AlGaSeS in Pm
functional: DFT-r2SCAN
remark: doubtful: it includes the strain energy of another functional's geometry
mixing energy relative to Ga2SeS and Al2SeS in the P2/m structure: -24.23 meV/atom